Q: What does HSE06-D3(BJ)//r²SCAN+rVV10 with a ωB97M-V cluster correction give for the etch step (*N)2SiF2 + HF(g) + HF(g) → (*N)SiF3 + *NH + HF(g) (HF breaking the Si-N back bond, with a second HF as the proton's relay; once the site has reacted with 1 HF) on amorphous Si3N4 with 4.3 NH2 and 4.3 NH per nm² (at the Si that starts bonded to F at 1.59, F at 1.61, N at 1.73 and N at 1.75 Å, whose 1.73 Å bond breaks, 1.16 nm² cell) (remark: not checked against measurements; a proton is already shared or passed in the adsorbed state; one patch of a glass that a learned potential made; one site of one small amorphous model; the surface is metastable, as it has a lower form)?
A: The total adsorption energy of the two co-adsorbed reactants (negative for exothermic adsorption) is -1.47 eV.

Q: What does rev-vdW-DF2 give for the reaction Al(CH3CH(CH2)CH3)I* → AlI* + CH3CH(CH2)CH3* on Al/Cu-terminated θ-CuAl2(101) (remark: this method missed its lab check)?
A: The activation barrier relative to the adsorbed reactant is 0.87 eV.

Q: What does RPBE give for B interstitial transport along the (131) twin in C54-structured TiSi2 (axis convention a < b < c (shortest to longest)) (remark: not checked against measurements)?
A: The E_seg relative to the same defect in bulk TiSi2 (negative = bound) is -0.31 eV.

Task: estimate the HSE06 on r²SCAN geometries result for an O atom (bonded to 1 In and 2 Ga; to 2 In and 2 Ga without the defect; 3.49 Å from the defect) at an O vacancy (charge +2; the missing O was bonded to 1 In and 2 Ga; nearest metals Ga at 1.8 Å, In at 1.9 Å, Ga at 2.9 Å, Ga at 3.2 Å and In at 3.7 Å) in amorphous In-Ga oxide (In:Ga = 1:1) (remark: such values missed their lab check; a learned potential made the glass).
Answer: ¹⁷O QCC (C_Q) 6.02 MHz

Task: estimate the r²SCAN on HSE06 geometries result for substitutional Au (AuC) in C (carbon) [Fd-3m] (charge +2, spin 1/2, about C3v symmetry, nucleus: C with 3 C at 1.48 to 1.51 Å and 1 Au at 1.90 Å, 3.16 Å from the atom with the most spin, mean of 3 alike).
Answer: spin density integrated over the atom's Voronoi cell 0.042 electrons

Task: estimate the HSE06 on r²SCAN geometries result for an O atom (bonded to 2 In and 2 Zn at 2.04 to 2.21 Å) in non-crystalline In-Zn oxide of metal composition In:Zn = 1:1 (quenched structure 7, no defects) (remark: such values missed their lab check; a learned potential made the glass).
Answer: ¹⁷O QCC (C_Q) -3.72 MHz

Q: What does DFT (r2SCAN) give for a vacancy of Ge next to interstitial F in diamond-cubic Ge [Fd-3m] (at the measured lattice, charge -3) (remark: such values missed their lab check; one k-point can split like atoms by about 0.3 eV)?
A: The initial-state Ge 2p BE shift vs. pristine bulk (one atom, 3.9 Å from defect center) is -0.71 eV, the initial-state Ge 2p BE shift vs. the perfect crystal (avg. of 3 atoms, 4.0 Å from defect center) is -0.72 eV, the initial-state Ge 2p BE shift vs. the perfect crystal (avg. of 2 atoms, 4.2 Å from defect center) is -0.44 eV, the initial-state Ge 2p BE shift vs. pristine bulk (one atom, 4.4 Å from defect center) is -0.84 eV and the initial-state Ge 2p BE shift vs. the perfect crystal (avg. of 2 atoms, 4.5 Å from defect center) is -0.80 eV.

Q: What does LAK on r²SCAN geometries give for a Ga atom (neighbours O at 1.82, 1.82, 1.86 and 1.91 Å; nearest metal Ga at 2.99 Å; 4.97 Å from the defect) at an O vacancy holding one H (charge 0; as H on metal; the missing O was bonded to 1 Ga and 2 Zn; nearest metals Zn at 1.6 Å, Ga at 1.9 Å, Zn at 1.9 Å, Ga at 3.3 Å and Ga at 3.4 Å) in non-crystalline Ga-Zn oxide of metal composition Ga:Zn = 1:1 (remark: a learned potential made the glass; this form is never the stable one in HSE06)?
A: The s-channel spin population in the atom's projector augmented-wave sphere is 0.005 electrons, the p-electron spin moment of the atom within its PAW sphere is 0.007 electrons and the d-projected spin population within the atomic PAW sphere is 0.002 electrons.